Computed values

We ran PBEsol on Hf4SiN3 (P63/mmc) (wavelength: 532, thickness: 10) and found that its CIELAB yellow-blue coordinate b* is 1, its CIELAB chroma is 1, its total solar absorptance of a smooth, flat surface is 32 %, its light transmittance τ_v of a layer of thickness 10 nm under daylight illumination is 21 %, its bandwidth of hyperbolic dispersion is 0.00 eV and its 532 nm reflectivity contrast between light polarizations is 10 points. When Ca3NiSn3 (C2/m) (wavelength: 633, thickness: 10) is calculated with r²SCAN, the CIELAB yellow-blue coordinate b* is -1, the CIELAB chroma is 2, the total solar absorptance of a smooth, flat surface is 53 %, the light transmittance τ_v of a layer of thickness 10 nm under daylight illumination is 31 %, the bandwidth of hyperbolic dispersion is 0.11 eV and the 633 nm reflectivity contrast between light polarizations is 13 points. We ran r2SCAN+rVV10 on Sn5SbTe4 (I4/m) (wavelength: 633, thickness: 10) and found that its CIELAB yellow-blue coordinate b* is -1, its CIELAB chroma is 5, its total solar absorptance of a smooth, flat surface is 30 %, its light transmittance τ_v of a layer of thickness 10 nm under daylight illumination is 13 %, its bandwidth of hyperbolic dispersion is 0.00 eV and its 633 nm reflectivity contrast between light polarizations is 2 points. We ran PBEsol on La2Te (Pnma) (wavelength: 633, thickness: 10) and found that its CIELAB yellow-blue coordinate b* is 21.8, its CIELAB chroma is 24, its total solar absorptance of a smooth, flat surface is 43 %, its light transmittance τ_v of a layer of thickness 10 nm under daylight illumination is 52 %, its bandwidth of hyperbolic dispersion is 0.00 eV and its 633 nm reflectivity contrast between light polarizations is 4 points. We ran r²SCAN on Sb3SiSe6 (R3) (wavelength: 1400, thickness: 10) and found that its CIELAB yellow-blue coordinate b* is -3, its CIELAB chroma is 3, its total solar absorptance of a smooth, flat surface is 58 %, its light transmittance τ_v of a layer of thickness 10 nm under daylight illumination is 27 %, its bandwidth of hyperbolic dispersion is 0.00 eV and its 1400 nm reflectivity contrast between light polarizations is 11 points. We ran r2SCAN+rVV10 on Sc7In3 (Cmmm) (wavelength: 633, thickness: 10) and found that its CIELAB yellow-blue coordinate b* is 9, its CIELAB chroma is 10, its total solar absorptance of a smooth, flat surface is 45 %, its light transmittance τ_v of a layer of thickness 10 nm under daylight illumination is 36 %, its bandwidth of hyperbolic dispersion is 0.00 eV and its 633 nm reflectivity contrast between light polarizations is 12 points. We ran r²SCAN on Ti4NbIn3 (I4/mmm) (wavelength: 633, thickness: 10) and found that its CIELAB yellow-blue coordinate b* is 6, its CIELAB chroma is 6, its total solar absorptance of a smooth, flat surface is 43 %, its light transmittance τ_v of a layer of thickness 10 nm under daylight illumination is 19 %, its bandwidth of hyperbolic dispersion is 0.00 eV and its 633 nm reflectivity contrast between light polarizations is 2 points. When Ag3ZnIn (P213) (wavelength: 633, thickness: 10) is calculated with PBEsol, the CIELAB yellow-blue coordinate b* is 0.0, the CIELAB chroma is 0.0, the total solar absorptance of a smooth, flat surface is 25 %, the light transmittance τ_v of a layer of thickness 10 nm under daylight illumination is 16 %, the bandwidth of hyperbolic dispersion is 0.00 eV and the 633 nm reflectivity contrast between light polarizations is 0 points. We ran PBEsol on InTa3N4 (Pm-3m) (wavelength: 633, thickness: 10) and found that its CIELAB yellow-blue coordinate b* is 18, its CIELAB chroma is 18, its total solar absorptance of a smooth, flat surface is 17 %, its light transmittance τ_v of a layer of thickness 10 nm under daylight illumination is 48 %, its bandwidth of hyperbolic dispersion is 0.00 eV and its 633 nm reflectivity contrast between light polarizations is 0 points. We ran PBEsol on TiNi6Ga (P4/mmm) (wavelength: 555, thickness: 200) and found that its CIELAB yellow-blue coordinate b* is 2, its CIELAB chroma is 4, its total solar absorptance of a smooth, flat surface is 35 %, its light transmittance τ_v of a layer of thickness 200 nm under daylight illumination is 0.00 %, its bandwidth of hyperbolic dispersion is 0.00 eV and its 555 nm reflectivity contrast between light polarizations is 2 points. We ran PBEsol on NbWB (Cmcm) (wavelength: 555, thickness: 200) and found that its CIELAB yellow-blue coordinate b* is 4, its CIELAB chroma is 4, its total solar absorptance of a smooth, flat surface is 42 %, its light transmittance τ_v of a layer of thickness 200 nm under daylight illumination is 0.00 %, its bandwidth of hyperbolic dispersion is 0.00 eV and its 555 nm reflectivity contrast between light polarizations is 2 points. When Ho5Tl2Sb2 (Cmce) (wavelength: 633, thickness: 10) is calculated with PBEsol, the CIELAB yellow-blue coordinate b* is 0.0, the CIELAB chroma is 0.0, the total solar absorptance of a smooth, flat surface is 51 %, the light transmittance τ_v of a layer of thickness 10 nm under daylight illumination is 33 %, the bandwidth of hyperbolic dispersion is 0.00 eV and the 633 nm reflectivity contrast between light polarizations is 7 points.